Ir4SiGe3 (Pm) was studied in PET-OMat-S (machine-learned potential), where its formation enthalpy equals -0.4 eV atom⁻¹.
Within r²SCAN, ZrTi₇N₄ (Cm) (remark: doubtful: it includes the strain energy of another functional's geometry) is found to have a formation enthalpy of -1.4 eV atom⁻¹.
Within MACE-MPA-0 (machine-learned potential), CoPd₃Cu₂Sn₆ (P3̄m1) is found to have a formation enthalpy of -0.3 eV atom⁻¹.
Within LAK, HfTaNb2N4 (P3m1) (remark: doubtful: it includes the strain energy of another functional's geometry) is found to have a formation enthalpy of -1.3 eV atom⁻¹.